DFT results

Cs2CaEuSb2 (space group P-4m2, No. 115) / r2SCAN+rVV10 / total magnetic moment per atom: 0.00 μB/atom